{"formula": "Ni₇GaP₂ (nickel gallium phosphide)", "sg": "I4/mmm", "case": "(1 0 0) surface plane, film 3.6 angstroms in thickness", "xc": "GGA-PBEsol", "vacuum work function [eV]": 4.83}
{"formula": "Nb3S4", "sg": "P63/m", "case": "Br substituting for S (6-fold site), 6.25% Br", "xc": "PBEsol+DMFT", "maximum dynamically screened moment of a d shell in the paramagnetic state [μB]": 0.095, "instantaneous d-shell moment (maximum over sites) [μB]": 1.659}
{"formula": "TiPd₁₄Sn intermetallic", "sg": "P4/mmm", "case": "neutral Pd monovacancy (site 1 of 5), 32 atoms/cell", "xc": "GGA-PBEsol", "density of states within about 0.4 eV of the Fermi energy [states/eV per atom]": 1.028}
{"formula": "Fe₃PtNi₄ intermetallic", "sg": "Cmmm", "xc": "GGA-PBEsol", "bulk modulus K [GPa]": 224}
{"formula": "chromium tetraboride (CrB₄)", "sg": "Pnnm", "case": "(0 0 1) surface plane, film 4.2 angstroms in thickness", "xc": "MACE-MPA-0 (machine-learned potential)", "γ_surf [J m⁻²]": 2.92}
{"formula": "BaRuV₂O₈ (barium ruthenium vanadium oxide)", "sg": "P-3m1", "case": "(10-10) surface plane, film 4.8 angstroms in thickness", "xc": "MACE-MPA-0 (machine-learned potential)", "γ_surf [J m⁻²]": 1.02}
{"formula": "Pd₃NiSi₄ (palladium nickel silicide)", "sg": "Pm", "case": "Zn atom occupying a Si lattice site (site 2 of 4), 1 of 16 replaced", "xc": "r2SCAN+SOC", "density of states within about 0.4 eV of the Fermi energy [states/eV per atom]": 0.258}
{"formula": "V₂Se₃ (vanadium selenide)", "sg": "P2₁/m", "case": "P atom occupying a Se lattice site (3-fold site), 1 of 18 replaced", "xc": "r²SCAN", "unit-cell parameter a [Å]": 6.353, "cell length b [Å]": 3.353, "c [Å]": 8.830, "doped-site bond distance d_avg, averaged over the 3 nearest neighbours [Å]": 2.293, "relative change in mean atomic volume [%]": -1.186}
{"formula": "Ca₃IrIn₃Ge₂ (calcium iridium indium germanide)", "sg": "P-62m", "case": "(10-10) surface plane, film 19.0 angstroms in thickness", "xc": "optB88-vdW", "density of states within about 0.2 eV of the Fermi energy [states/eV per atom]": 0.615}
{"formula": "Na₂InGaSe₄ (sodium indium gallium selenide)", "sg": "I-4", "xc": "GGA-PBEsol", "lowest optical phonon frequency at Γ (imaginary shown as negative) [cm⁻¹]": 47.85}
{"formula": "CaNi₂SiAs(1 0 0) surface", "sg": "I4mm", "case": "film 7.9 angstroms in thickness", "xc": "HSE06", "computed E_gap [eV]": 0.00}
{"formula": "Cr2Ir", "sg": "Fd-3m", "xc": "r²SCAN", "density of states within about 0.4 eV of the Fermi energy [states/eV per atom]": 0.733}